Computed values

CuSbTe [Pnma, #62] by DFT (PBEsol) → volume 27.7 Å³/atom
Al2SrGe2O8 [P-3, #147], Ga_{Ge} defect, doped with 12.5% gallium by HSE06 hybrid DFT → computed widest gap near the Fermi level 3.300 eV, computed gap between filled and empty levels 2.449 eV, net spin moment of the cell 1 μB, largest spin moment on one atom 0.701 μB
Cs2NaMnH6 [P-3m1], (11-20) surface, 6.2 Å film by DFT (PBEsol) → ionization potential 1.70 eV
Rh, Mg_{Rh} defect, 1 of 27 replaced by DFT (PBEsol) → substitution energy -0.49 eV
Cu2NiRu(11-20) surface [R3m, #160], slab thickness = 3.9 Å by HSE03 → spin polarisation near the Fermi level -14.24 %, largest spin moment on one atom 1.539 μB
Mo10Zr10B2C13 [P1, #1], distant pair by HSE06 hybrid DFT → density of states within about 0.4 eV of the Fermi level 0.369 states/eV per atom
Ag4TeO5(100) surface [I4/m, #87], slab thickness = 12.4 Å by HSE06 hybrid DFT (remark: doubtful) → computed smallest direct gap 0.239 eV
Pt2Mg [I41/amd, #141], Pb_{Mg} defect, 1 of 8 replaced by r2SCAN meta-GGA → lattice constant a 3.953 Å, lattice constant c 24.11 Å, mean distance from the doped site to its 12 nearest neighbours 2.866 Å, change in volume per atom 2.099 %